{"compound": "Ag₃AlGaSr", "space_group": "P6₃/mmc", "method": "DFT (r2SCAN)", "E_f [eV/atom]": -0.23}
{"compound": "Cd3Hg2Te5", "space_group": "I-4m2", "method": "DFT (r2SCAN)", "E_f [eV/atom]": -0.42}
{"compound": "AuPt₄", "space_group": "C2/m", "method": "vdW-DF3-opt1", "E_f [eV/atom]": 0.02}
{"compound": "BSi2Sb", "space_group": "I-42d", "method": "DFT-PBEsol", "E_f [eV/atom]": 0.13}
{"compound": "NSc₂", "space_group": "P6₃mc", "method": "r²SCAN+D3(BJ)-ATM", "E_f [eV/atom]": -1.46}
{"compound": "Te₃Ti", "space_group": "P2₁/m", "method": "rVV10", "E_f [eV/atom]": -0.43}
{"compound": "ClF₆Na", "space_group": "R3̄", "method": "vdW-DF3-opt1", "E_f [eV/atom]": -1.32}
{"compound": "CaInOY₂", "space_group": "P4/mmm", "method": "hybrid DFT (HSE06)", "E_f [eV/atom]": -1.49}
{"compound": "δ-Al₃Pd₂", "method": "LAK", "E_f [eV/atom]": -0.68}
{"compound": "HgMoO₄", "space_group": "C2/c", "method": "DFT (LDA)", "remark": "doubtful: it includes the strain energy of another functional's geometry", "E_f [eV/atom]": -1.75}
{"compound": "AlMo₃Ni₂", "space_group": "P3m1", "method": "RPA@r²SCAN", "E_f [eV/atom]": 0.14}
{"compound": "AgPPt₅", "space_group": "P4/mmm", "method": "DFT (r2SCAN)", "E_f [eV/atom]": -0.22}
{"compound": "Ge₂MgPtSr", "space_group": "I4̄m2", "method": "WC", "remark": "doubtful: it includes the strain energy of another functional's geometry", "E_f [eV/atom]": -0.70}
{"compound": "Ba₆S₅Te", "space_group": "C2/m", "method": "r²SCAN-L", "remark": "doubtful: it includes the strain energy of another functional's geometry", "E_f [eV/atom]": -2.28}
{"compound": "Au₄SSe₂TeTl₄", "space_group": "Imm2", "method": "DFT (LDA)", "E_f [eV/atom]": -0.11}
{"compound": "AgSbTe2", "space_group": "Pnma", "method": "DFT-PBEsol", "E_f [eV/atom]": -0.03, "measured": "AgSbTe2 (Fm-3m): formation enthalpy = -44.5 kJ/mol, or -0.115 eV/atom (298 K, EMF)"}
{"compound": "Ti6Ga2C", "space_group": "P4/mmm", "method": "rMS-RPBEl", "remark": "doubtful: it includes the strain energy of another functional's geometry", "E_f [eV/atom]": -0.51}
{"compound": "Ca₂Ni₃", "space_group": "P3̄m1", "method": "RPA@r²SCAN", "E_f [eV/atom]": -0.03}
{"compound": "Al₃As₂InSb₂", "space_group": "Cm", "method": "DFT-PBEsol", "E_f [eV/atom]": -0.19}
{"compound": "AsO₂Y₂", "space_group": "I4/mmm", "method": "SCAN+rVV10", "E_f [eV/atom]": -3.04}
{"compound": "CsI₆K₂Tl₃", "space_group": "Cm", "method": "LAK", "remark": "doubtful: it includes the strain energy of another functional's geometry", "E_f [eV/atom]": -1.39}
{"compound": "Br₃CsSn", "space_group": "R3̄c", "method": "DFT (r2SCAN)", "E_f [eV/atom]": -1.47}
{"compound": "In4Bi3SbS4", "space_group": "P1", "method": "rVV10", "E_f [eV/atom]": -0.37}
{"compound": "Hg₄MgSSe₄", "space_group": "R3m", "method": "DFT (r2SCAN)", "E_f [eV/atom]": -0.48}
{"compound": "Mg₂SeTe", "space_group": "P4/nmm", "system": "m/n superlattice, m = 4, n = 4", "method": "WC", "remark": "doubtful: it includes the strain energy of another functional's geometry", "E_f [eV/atom]": -1.03}
{"compound": "Ag₄OS₅", "space_group": "C2", "method": "vdW-DF2", "remark": "doubtful: it relaxed to a cell whose proportions differ from the given one's by over 8%", "E_f [eV/atom]": -0.02}
{"compound": "Ca₃NP", "space_group": "P6₃/mmc", "method": "DFT-PBEsol", "E_f [eV/atom]": -1.00}
{"compound": "Ti5TaAl2C4", "space_group": "P-3m1", "method": "MACE-MPA-0 (machine-learned potential)", "E_f [eV/atom]": -0.80}
{"compound": "GeO₄Si", "space_group": "P222₁", "method": "DFT (r2SCAN)", "E_f [eV/atom]": -2.37}
{"compound": "BaCd2O3", "space_group": "Immm", "method": "AM05", "E_f [eV/atom]": -1.58}
{"compound": "CNb", "space_group": "Cmcm", "method": "RPA@r²SCAN", "E_f [eV/atom]": -0.26, "measured": "CNb (Fm-3m): formation enthalpy = -140.7 kJ/mol (298 K)"}
{"compound": "Cu₃PS₄", "space_group": "P4̄3m", "method": "PET-OMAD-S (machine-learned potential)", "E_f [eV/atom]": -0.31}